Computed values

compound & system & functional & remark & initial-state part of the O 1s shift (relative to the substrate's own line) [eV] \\
\hline
bare monoclinic-phase ZrO$_2$ (-111) substrate & surface O atom (bonded to N of the adsorbate; 2.7 Å above the adsorbate-free surface's top heavy atom) beside reacted NF3 (split into NO (with O from the slab, with no bond to the surface) and 3 × F (on Zr)), surface coverage 0.75 nm⁻² & r2SCAN ΔSCF on r2SCAN+rVV10 geometries & its lab check passed, but had no case like this; other products may be lower; functionals disagree widely & 6.74 \\
bare hexagonal La2O3(0001) & O atom (in CH3O; bonded to C, and to 3 La of the surface; accepting an H bond from O) of reacted MeOH (split into CH3O (on La) and H (on La and O)), coverage 0.83 per nm² & r2SCAN ΔSCF on r2SCAN+rVV10 geometries & its lab check passed, but had no case like this; the substrate's O line converged slowly; other products may be lower & 0.77 \\